{"compound": "Sr₂DyMoO₆", "space_group": "P2₁/c", "method": "r²SCAN+rVV10", "remark": "4f moments left out; the magnetic order is undecided", "maximum local moment m_max [Bohr magnetons]": 0.51, "magnetic polarization J [T]": 0.08, "energy gain of the FM state over the most stable alternative spin configuration [meV per magnetic atom]": 1}
{"compound": "AgPtF₆", "space_group": "P1̄", "method": "r2SCAN meta-GGA", "maximum local moment m_max [Bohr magnetons]": 0.49, "magnetic polarization J [T]": 0.11, "energy gain of the FM state over the most stable alternative spin configuration [meV per magnetic atom]": 2}
{"compound": "Fe₁₃Ir₃", "space_group": "Pm3̄m", "method": "r2SCAN meta-GGA", "maximum local moment m_max [Bohr magnetons]": 2.99, "magnetic polarization J [T]": 2.28, "magnitude of the spin polarisation of the Fermi-level density of states [%]": 28, "energy gain of the FM state over the most stable alternative spin configuration [meV per magnetic atom]": 147}
{"compound": "MnGaO₃F", "space_group": "Imma", "method": "r²SCAN+U+rVV10", "maximum local moment m_max [Bohr magnetons]": 2.52, "magnetic polarization J [T]": 0.00, "energy gain of the FM state over the most stable alternative spin configuration [meV per magnetic atom]": -3}
{"compound": "WMo₂O₆", "space_group": "P4₂/mnm", "method": "r²SCAN+U", "maximum local moment m_max [Bohr magnetons]": 1.67, "magnetic polarization J [T]": 0.00, "energy gain of the FM state over the most stable alternative spin configuration [meV per magnetic atom]": -66}
{"compound": "YSc₄Zr", "space_group": "Amm2", "method": "r2SCAN meta-GGA", "remark": "the magnetic order is undecided", "maximum local moment m_max [Bohr magnetons]": 0.29, "magnetic polarization J [T]": 0.00, "magnitude of the spin polarisation of the Fermi-level density of states [%]": 0.00, "energy gain of the FM state over the most stable alternative spin configuration [meV per magnetic atom]": -1}
{"compound": "CuPtF₆", "space_group": "P1̄", "method": "HSE06 hybrid DFT", "remark": "the magnetic order is undecided", "maximum local moment m_max [Bohr magnetons]": 0.85, "magnetic polarization J [T]": 0.11, "energy gain of the FM state over the most stable alternative spin configuration [meV per magnetic atom]": 0.0}
{"compound": "KIr₂O₆", "space_group": "P3̄1m", "method": "r2SCAN meta-GGA", "remark": "the magnetic order is undecided", "maximum local moment m_max [Bohr magnetons]": 0.19, "magnetic polarization J [T]": 0.00, "magnitude of the spin polarisation of the Fermi-level density of states [%]": 0.00, "energy gain of the FM state over the most stable alternative spin configuration [meV per magnetic atom]": -1}
{"compound": "cuspidine-type Gd₄Ga₂O₉", "method": "r2SCAN meta-GGA", "remark": "the magnetic order is undecided", "maximum local moment m_max [Bohr magnetons]": 6.86, "magnetic polarization J [T]": 0.00, "energy gain of the FM state over the most stable alternative spin configuration [meV per magnetic atom]": -3}
{"compound": "Gd6NiTe2", "space_group": "P-62m", "method": "r2SCAN meta-GGA", "maximum local moment m_max [Bohr magnetons]": 7.46, "magnetic polarization J [T]": 2.24, "magnitude of the spin polarisation of the Fermi-level density of states [%]": 10, "energy gain of the FM state over the most stable alternative spin configuration [meV per magnetic atom]": 31}
{"compound": "Mg6ZnMnO8", "space_group": "P4/mmm", "method": "r²SCAN+U", "maximum local moment m_max [Bohr magnetons]": 4.14, "magnetic polarization J [T]": 0.00, "energy gain of the FM state over the most stable alternative spin configuration [meV per magnetic atom]": -55}
{"compound": "Na4Cu3FeO8", "space_group": "P2/m", "method": "r²SCAN+U", "remark": "the magnetic order is undecided", "maximum local moment m_max [Bohr magnetons]": 3.18, "magnetic polarization J [T]": 0.01, "magnitude of the spin polarisation of the Fermi-level density of states [%]": 53, "energy gain of the FM state over the most stable alternative spin configuration [meV per magnetic atom]": -1}
{"compound": "YMnW₂O₈", "space_group": "P1̄", "method": "r²SCAN+U", "maximum local moment m_max [Bohr magnetons]": 4.14, "magnetic polarization J [T]": 0.00, "energy gain of the FM state over the most stable alternative spin configuration [meV per magnetic atom]": -31}
{"compound": "MgV₂O₅", "space_group": "Cmcm", "method": "r2SCAN meta-GGA", "maximum local moment m_max [Bohr magnetons]": 0.69, "magnetic polarization J [T]": 0.00, "energy gain of the FM state over the most stable alternative spin configuration [meV per magnetic atom]": -5}
{"compound": "KV₃O₇", "space_group": "Pmmn", "method": "r2SCAN meta-GGA", "remark": "the magnetic order is undecided", "maximum local moment m_max [Bohr magnetons]": 0.63, "energy gain of the FM state over the most stable alternative spin configuration [meV per magnetic atom]": 0.0}
{"compound": "Ca₄MnTiO₈", "space_group": "P1̄", "method": "r²SCAN+U", "maximum local moment m_max [Bohr magnetons]": 2.52, "magnetic polarization J [T]": 0.00, "energy gain of the FM state over the most stable alternative spin configuration [meV per magnetic atom]": -6}
{"compound": "Cu₆MoO₈", "space_group": "Pm3̄", "method": "r2SCAN meta-GGA", "remark": "the magnetic order is undecided", "maximum local moment m_max [Bohr magnetons]": 1.22, "magnetic polarization J [T]": 0.00}
{"compound": "Ca₃FeMoO₇", "space_group": "Cm", "method": "r²SCAN+U", "maximum local moment m_max [Bohr magnetons]": 3.85, "magnetic polarization J [T]": 0.00, "energy gain of the FM state over the most stable alternative spin configuration [meV per magnetic atom]": -183}
{"compound": "Mn₃FeAl₄", "space_group": "P4/mmm", "method": "r2SCAN meta-GGA", "maximum local moment m_max [Bohr magnetons]": 3.15, "magnetic polarization J [T]": 0.06, "magnitude of the spin polarisation of the Fermi-level density of states [%]": 18, "energy gain of the FM state over the most stable alternative spin configuration [meV per magnetic atom]": -40}
{"compound": "ZrTi₂Bi", "space_group": "P4₂/mmc", "method": "r²SCAN+rVV10", "maximum local moment m_max [Bohr magnetons]": 0.88, "magnetic polarization J [T]": 0.00, "magnitude of the spin polarisation of the Fermi-level density of states [%]": 0.00, "energy gain of the FM state over the most stable alternative spin configuration [meV per magnetic atom]": -11}
{"compound": "MnNi5As", "space_group": "P4/mmm", "method": "r²SCAN+rVV10", "maximum local moment m_max [Bohr magnetons]": 3.65, "magnetic polarization J [T]": 0.69, "magnitude of the spin polarisation of the Fermi-level density of states [%]": 18, "energy gain of the FM state over the most stable alternative spin configuration [meV per magnetic atom]": 9}
{"compound": "V₃MoO₆", "space_group": "R3", "method": "r²SCAN+rVV10", "maximum local moment m_max [Bohr magnetons]": 1.47, "magnetic polarization J [T]": 0.00}
{"compound": "Ni₆Rh₇", "space_group": "R3̄m", "method": "r2SCAN meta-GGA", "maximum local moment m_max [Bohr magnetons]": 1.12, "magnetic polarization J [T]": 0.66, "magnitude of the spin polarisation of the Fermi-level density of states [%]": 65, "energy gain of the FM state over the most stable alternative spin configuration [meV per magnetic atom]": 12}
{"compound": "MnPd4Au3", "space_group": "I4/mmm", "method": "r2SCAN meta-GGA", "maximum local moment m_max [Bohr magnetons]": 4.34, "magnetic polarization J [T]": 0.00, "magnitude of the spin polarisation of the Fermi-level density of states [%]": 0.00, "energy gain of the FM state over the most stable alternative spin configuration [meV per magnetic atom]": -29}